Formula & Space group & System & Theory & Remark & Result \\
\hline
ZnTeO$_{4}$ & P2/c & (010) in-plane biaxial strain of +1.2% & DFT-HSE06 & - & atomic volume 11 Å^3/atom \\
SnCaN₂ & I-42d & - & PET-OMAD-S (machine-learned potential) & - & E$_{f}$ -0.5 eV atom⁻¹ \\
In$_{3}$Ga$_{3}$As$_{2}$P$_{4}$ & Pmm2 & - & DFT-PBEsol & - & longitudinal sound velocity v$_{l}$ (polycrystalline) 4.969 km/s; S-wave velocity of the polycrystalline material 2.779 km/s; Debye temperature (elastic) 321.4 K \\
La$_{2}$Ag$_{3}$AuSi$_{4}$ & C222 & - & DFT-PBEsol & without LO-TO splitting & highest phonon wavenumber at q = 0 (without LO–TO splitting) 428 cm⁻¹ \\
BaCa$_{4}$O$_{5}$ & C2/m & - & r²SCAN+D4 & - & hole eff. mass (directional harmonic avg.) 1.070 mₑ \\
La2Ag2SiAl & P3m1 & - & BEEF-vdW & - & E$_{f}$ -0.4 eV atom⁻¹ \\
InPS$_{3}$Se & P1 & +3% strain applied along the [001] axis & DFT-PBEsol & - & static dielectric constant 10 \\
MgNbZn$_{2}$ & Fm$\bar{3}$m & - & DFT-PBEsol & - & resistivity ρ at 300 K 38 μΩ·cm \\